amorphous HfO2 with 6.7 OH per nm², reaction GaCl3 → GaCl2* + Cl* at a full inhibitor layer of aniline (bound by aniline + OH* → C6H6N* + H2O; 4.2 per nm²), less one molecule per cell,, 1.19 nm² cell, gas at 10 Pa
functional: transition-state theory on optB88-vdW//r2SCAN+rVV10
remark: not checked against measurements; one patch of a glass that a learned potential made; with estimated vibrations
common logarithm of the forward reaction rate coefficient (per second, from the adsorbed state) at 250 °C: 7.0